Simulation summary

Calculations on rhombohedral LiScTi₂O₆ (R3̄) with PBE0 yield a theoretical E_g^dir of 6.12 eV, a D_calc of 3.48 g/cm3 and an energy relative to competing phases of 88 meV/atom.

With HSE06, we obtain for B1 lanthanum monophosphide a theoretical E_g^dir of 0.49 eV.

Calculations on cubic BeAlB (F4̄3m) with HSE06 yield a theoretical E_g^dir of 2.96 eV, a D_calc of 2.58 g/cm3 and an energy relative to competing phases of -45 meV/atom.

With HSE06, we obtain for alpha-krypton(II) fluoride (I4/mmm) a theoretical E_g^dir of 5.10 eV.